Simulation summary

[HISS] H interstitial close to the Ge(001)/GeO2 interface, 0.8 Å into the amorphous GeO2 from interface 1, bonded to 1 O at charge +1, bonded to 1 O at charge -1, Fermi level at the VBM of Ge, against H2 molecules (remark: one site in one model; not checked against measurements): formation energy (charge +1) = -0.16 eV
[r²SCAN+rVV10] polar orthorhombic (Pca21) ZrO2 with La on 6.25% of the cation sites, compensating vacancies on 1.56% of the O sites and uncompensated vacancies on 1.56% of the O sites, stress-free, one quasi-random Zr30La2O62 cell, single domain, axis 1 the long one and 3 along the polarization as counted from fluorite (remark: not checked against measurements; the gap is narrow, which makes responses unsure): piezoelectric constant e33 = -1.80 C/m², piezoelectric constant e31 = -1.59 C/m², piezoelectric constant e32 = -2.00 C/m², piezoelectric constant e15 = -0.27 C/m², piezoelectric constant e24 = 0.66 C/m²
[LAK on r²SCAN geometries] amorphous InGaZnO4 (cooled at 3 K/ps), O atom (bonded to 2 In, 1 Ga and 1 Zn; 3.21 Å from the defect) at an O vacancy (charge +2; the missing O was bonded to 2 In, 1 Ga and 1 Zn; nearest metals Zn at 2.0 Å, In at 2.4 Å, Ga at 2.6 Å, In at 2.8 Å and Zn at 3.2 Å) (remark: such values missed their lab check; a learned potential made the glass): quadrupole coupling C_Q of ¹⁷O = -3.92 MHz
[r²SCAN+rVV10] N-substituted o-ZrO2 (Pca2₁, polar) with N on 6.25% of anion sites and compensating vacancies on 3.12% of O sites, fully relaxed (zero stress), Zr32O58N4 supercell, single ferroelectric domain, Voigt axes 1 ∥ long lattice vector and 3 ∥ P counted from fluorite (remark: the polar phase is strongly distorted; a more distorted form of the stress-free polar phase is lower): clamped-ion piezoelectric constant e33 = 0.55 C/m², internal-strain part of the piezoelectric constant e33 = -0.95 C/m², clamped-ion elastic constant C33 = 444 GPa